{"formula": "Hf4Zr2TiCrN4", "sg": "Imm2", "xc": "HISS", "calculated VBM–CBM gap [eV]": 0.0}
{"formula": "InIr₂Sc₃", "sg": "P4/mmm, No. 123", "xc": "DFT-PBEsol", "remark": "without LO-TO splitting", "maximum zone-center phonon frequency (no LO-TO splitting) [cm⁻¹]": 326}